First-principles data

crystal  space group  system  method  remark  highest optical phonon frequency at Γ [1/cm]
Ti$_2$MoB$_2$  P4/mbm  -  HSE06  without LO-TO splitting  700
Ga$_3$BN$_2$P$_2$  P$\bar{4}$m2  -  MACE-MPA-0 (machine-learned potential)  without LO-TO splitting  464
CuAlTe$_2$  R$\bar{3}$m  -  MACE-MPA-0 (machine-learned potential)  without LO-TO splitting  223
SnBi$_2$Se$_2$Te$_2$  R3m  -  rVV10  without LO-TO splitting  155
SnI$_2$  P3m1  strained +1.12% in shear between [0001] and [1$\bar{1}$00]  rVV10  without LO-TO splitting  143
NiAuIn  Imma  uniaxially strained by +3% along [010], zero transverse strain  HSE06  without LO-TO splitting  227
RbNa$_2$P  Fm$\bar{3}$m  -  PBEsol  doubtful: two programs disagree under PBEsol; without LO-TO splitting  157
GaSbTeO6  P312  -  PBEsol  without LO-TO splitting  636
BaAlZn$_2$Ga$_2$  P$\bar{3}$m1  -  HSE06  without LO-TO splitting  188
V5Ge  Cmmm  at 15 GPa  MACE-MPA-0 (machine-learned potential)  without LO-TO splitting  304
SrCoSi  P4/nmm  -  MACE-MPA-0 (machine-learned potential)  without LO-TO splitting  281
In2Al5As4Bi3  R3m  +1.6% uniaxial strain along [1-100], other dimensions held  PBEsol  without LO-TO splitting  344